Simulation summary

[rev-vdW-DF2//r2SCAN+rVV10] a-HfO2 with a surface OH coverage of 6.7 per nm², reaction O-H* + HfCp(NMe2)3 → O-Hf(C5H5)(NMe2)2* + HNMe2 (HfCp(NMe2)3 = (cyclopentadienyl)tris(dimethylamido)hafnium) at a full inhibitor layer of 1-octanethiol (bound by OctSH + OH* → C8H17S* + H2O; 4.2 per nm²), less one molecule per cell,, surface cell area 1.19 nm² (remark: not checked against measurements; a spectator ligand has slipped on or left its metal; a surface atom is drawn up, over an unknown barrier; one patch of a glass that a learned potential made): adsorbed-product state energy with respect to the isolated reactants = 0.97 eV